Computed values

Calculations on a 4-layer stack of GaSe in AbbA CaaC AccA CbbC stacking (anion positions in capital letters, lowest atomic plane first) with r²SCAN+rVV10 (remark: not checked against measurements) yield a CBM weight on layer 1 from the bottom of 19 %, a CBM weight on layer 2 from the bottom of 31 %, a CBM weight on layer 3 from the bottom of 31 % and a CBM weight on layer 4 from the bottom of 19 %.